Simulation summary

Compound, Space group, Case, Theory, V/N [Å3/atom]
K3RbGe2As4, Cm, -1% uniaxial strain along [100], GGA-PBEsol, 31